ωB97M-V//ωB97X-D3(BJ) run on gaseous Rh(Me-amd)(C2H4)2, name: (N,N'-dimethylacetamidinato)bis(ethylene)rhodium finished: Rh(4d) character of the hole left by vertical ionisation = 82 %, N(2p) character of the hole left by vertical ionisation = 6 %, Rh(5s) character of the hole left by vertical ionisation = 6 %, rms radius of the orbital vacated by ionization without geometry relaxation = 1.3 Å
ωB97M-V//ωB97X-D3(BJ) run on gaseous Rh(cod), name: (1,5-cyclooctadiene)rhodium finished: Rh(4d) character of the hole left by vertical ionisation = 59 %, C(2p) character of the hole left by vertical ionisation = 33 %, weight of the vertical-ionisation hole orbital outside the span of the occupied free-atom shells = 5 %, rms radius of the orbital vacated by ionization without geometry relaxation = 1.7 Å
ωB97M-V//ωB97X-D3(BJ) run on gaseous RhOCl, name: chlorooxorhodium (remark: spin-contaminated) finished: Rh(4d) character of the hole left by vertical ionisation = 47 %, Rh(5s) character of the hole left by vertical ionisation = 19 %, O(2p) character of the hole left by vertical ionisation = 16 %, Cl(3p) character of the hole left by vertical ionisation = 15 %, rms radius of the orbital vacated by ionization without geometry relaxation = 1.5 Å